{"compound": "W (tungsten)", "space_group": "Pm-3n, no. 223", "system": "Mo diffusion by exchange with a vacancy, on W's site, paired with a vacancy of W", "method": "r²SCAN", "Bader charge of Mo in the lowest-energy configuration [e]": 0.36, "Mo magnetic moment in the lowest-energy configuration [μ_B]": 0, "defect-induced volume change upon relaxation, lowest-energy state [Å3]": -6.6, "shortest Mo–W interatomic distance in the most stable configuration [Å]": 2.57}
{"compound": "NiAl3", "space_group": "Pnma", "system": "cementite-type structure, axes c < a < b, in shear on (110) along [001], other stresses relaxed", "method": "r²SCAN", "remark": "not checked against measurements; the crystal gives way abruptly", "engineering shear strain at peak shear stress [%]": 13.1}
{"compound": "2H-MoS2 (P63/mmc) with N on 2.08% of the S sites (7.7×10²⁰ cm⁻³)", "system": "bulk layered crystal, periodic array of neutral dopants, at the undoped r2SCAN+rVV10 lattice, no spin-orbit coupling", "method": "HSE06 on r2SCAN+rVV10 geometries", "remark": "not checked against measurements; its carriers are neither clearly free nor bound", "separation of the K conduction valley above the conduction band edge in the pristine host [eV]": 0.001, "Δ(E_K − E_CBM) of the conduction valley at K on doping [eV]": -0.098}
{"compound": "gaseous BMe3(SMe2)", "system": "name: (dimethyl sulfide)trimethylboron", "method": "G0W0@ωB97X-D3(BJ)//ωB97X-D3(BJ)", "binding energy of occupied level 7, counted from the highest, with levels of like energy grouped [eV]": 13.7, "binding energy of occupied level 8, counted from the highest, with levels of like energy grouped [eV]": 14.0, "binding energy of occupied level 9, counted from the highest, with levels of like energy grouped [eV]": 14.7, "binding energy of occupied level 10, counted from the highest, with levels of like energy grouped [eV]": 15.1, "binding energy of occupied level 11, counted from the highest, with levels of like energy grouped [eV]": 15.5, "binding energy of occupied level 12, counted from the highest, with levels of like energy grouped [eV]": 16.2}
{"compound": "(101)-oriented alpha-cristobalite SiO2 with 4.9 Q3 Si-OH surface sites per nm²", "system": "band of the scissor of OH2 bonded to Y (one mode per cell) at the reacting site before the step Y-O-H* + HfCl4 → Y-O-HfCl3* + HCl (earlier: YCp3 binds at O-H and loses Cp as CpH, then H2O replaces the grafted group's Cp with OH, releasing CpH (twice)), 1.6 nm² cell", "method": "PBEsol", "remark": "not checked against measurements; one OH had gained or lost an atom beforehand, which the equation doesn't show; rough, from few k-points", "IR band intensity per simulation cell (sum over both field directions parallel to the surface) [km/mol]": 8.2}
{"compound": "α-Al2O3", "space_group": "R-3c", "system": "C on Al's site next to Ge on Al's site, charge -1, spin 1/2, about C3 symmetry, nucleus: Al with 6 O at 1.89 to 1.94 Å, 2.95 Å from the atom with the most spin", "method": "HSE06", "remark": "this charge is never the stable one; the isotropic part lacks core polarization", "isotropic component of the aluminum-27 hyperfine interaction [MHz]": -11.4, "axial part b of the aluminum-27 hyperfine interaction (A∥ = A_iso + 2b) [MHz]": 1.16}
{"compound": "breaking of the Si-O bond in a cluster model of SiO2, SiF3-OSiH3, by H3PO4 with H3O⁺ participation in the aqueous phase", "system": "3 further explicit waters, etchant at 1 mol/L, its parts already together, associative path", "method": "ωB97M-V/SMD//B3LYP-D4", "remark": "this method missed its lab check", "electronic energy of the reactant complex relative to the isolated reactants [kJ mol⁻¹]": -38.4, "electronic energy of TS1 (Si–O bond formation) relative to the isolated reactants [kJ mol⁻¹]": -28.3, "relative electronic energy of TS2 (H transfer, separated reactants as zero) [kJ mol⁻¹]": -15.8, "ΔE_elec of INT2 (adduct) vs. separated reactants [kJ mol⁻¹]": -19.5, "electronic energy ΔE of the product complex referenced to the free reactants [kJ mol⁻¹]": -40.2}
{"compound": "zinc-blende SiC (3C, F-43m) with 6.25% O substitution on the Si sublattice (3.0×10²¹ dopants/cm³)", "system": "periodic array of neutral dopants, at the undoped r2SCAN lattice, site symmetry mm2, no spin-orbit coupling", "method": "r²SCAN", "remark": "not checked against measurements", "O character of the CBM [%]": 2.5, "conduction band edge spin splitting (minority minus majority) [eV]": -0.042}
{"compound": "nonpolar o-phase (Pbcn) Hf0.5Zr0.5O2 (110) film with 4 layers of metal ions and vacuum on both sides", "system": "indexed on a 5.0 × 5.7 × 5.2 Å cell, Hf and Zr in alternate planes, with 2 H2O taken up on each face per 39 Å² cell", "method": "r2SCAN on r2SCAN+rVV10 geometries", "remark": "not checked against measurements", "energy with respect to the bulk monoclinic (P21/c) phase and isolated H2O at 0 K [meV per cation]": 104.1, "total energy of the corresponding bulk phase relative to the bulk m-phase (P21/c) [meV per cation]": 107.5}
{"compound": "GaP (F-43m) with S on 1.56% of the P sites (3.9×10²⁰ cm⁻³)", "system": "periodic array of neutral dopants, at the undoped r2SCAN lattice, no spin-orbit coupling", "method": "LAK on r2SCAN geometries", "remark": "the same calculation in HSE06 missed its lab check; the sampled k-points may miss some valleys", "m*_opt (undoped host + jellium, same electron concentration) [m0]": 0.401, "bare free-carrier plasmon energy of the impurity-free host with the same number of added electrons in jellium [eV]": 1.15}
{"compound": "HfO2/SiO2/strained-Si0.75Ge0.25(001) stack (Si in-plane lattice parameter)", "system": "Si atom (bonded to 1 O at 1.67 Å, 1 C at 1.86 Å, 1 Si at 2.32 Å and 1 Ge at 2.33 Å; bonded to the added C; 0.7 Å into the Si0.75Ge0.25 from the Si0.75Ge0.25/SiO2 interface at the channel's upper face) at a Si dangling bond (backed by one Ge, one O and one Si) with added CH3 (charge 0; 0.2 Å into the amorphous SiO2 from the Si0.75Ge0.25/SiO2 interface at the channel's upper face) in a stack", "method": "PBEsol ΔSCF on HSE06 geometries", "remark": "atoms' shifts narrowly missed their lab check; one small model of the interface; the alloy is an ordered stand-in; the frozen core made Si's shifts 12% too large in test molecules", "Si 2p binding energy shift with respect to the same atom without the defect [eV]": -0.04, "Si 2p ΔBE, initial-state part (with defect minus without, same atom) [eV]": -0.01, "screening part of the defect-induced Si 2p core-level shift (same atom, with vs. without the defect) [eV]": -0.03}
{"compound": "monoclinic hafnium dioxide", "space_group": "P2_1/c, no. 14", "system": "C-Mg pair (C_{O}–Mg_{Hf}), charge +1, spin 1/2, on the O site with 3 Hf at a mean 2.08 Å, about C1 symmetry, nucleus: O with 3 Hf at 2.08 to 2.23 Å and 1 Mg at 2.10 Å, 3.12 Å from the atom with the most spin", "method": "HSE06", "atomic p spin population ρp (PAW sphere) [electrons]": 0.015}
{"compound": "amorphous In-Zn mixed oxide with a molar In-to-Zn ratio of 2:1", "system": "Zn atom (bonded to 4 O; 4.00 Å from the defect) at an O vacancy (charge 0; the missing O was bonded to 4 In; nearest metals In at 1.4 Å, In at 2.0 Å, In at 2.4 Å, In at 2.8 Å and Zn at 3.7 Å)", "method": "r²SCAN", "remark": "such values missed their lab check; a learned potential made the glass", "nuclear quadrupole coupling constant C_Q of ⁶⁷Zn [MHz]": 21.7, "asymmetry parameter η of the electric field gradient tensor": 0.41}
{"compound": "Ta(110) with a terrace F density of 3.3 per nm²", "system": "etch step *TaO + *F → TaOF(g) (the Ta is an adatom, and takes F from the terrace), 1.23 nm² cell", "method": "RPBE//r2SCAN+rVV10", "remark": "not checked against measurements; a higher saddle may lie on the way", "activation energy [eV]": 0.58, "reverse activation barrier relative to the adsorbed products [eV]": 0.98, "largest cumulative energy rise from any state to a later one on the reaction and desorption pathway [eV]": 4.13}
{"compound": "the reaction Al(C2H5)F* → Al(C2H5)* + F* on Al-terminated NiAl(100)", "method": "rev-vdW-DF2", "TS Al···F distance (bond cleavage) [Å]": 2.94, "abs(ν_imag) at the TS, rigid slab [cm^-1]": 74, "ΔZPE‡ (forward) [eV]": -0.01}
{"compound": "fragmentation CHCHCHCHC(a) → CHCHCHC(a) + CH(a) on (210)-oriented HfSi with silicon termination (axis convention b < c < a)", "method": "r2SCAN+rVV10//rev-vdW-DF2", "remark": "the same calculation in rev-vdW-DF2 missed its lab check; the barrier may be too low, as DFT didn't follow the whole path", "activation energy from the adsorbed reactant [eV]": 1.13}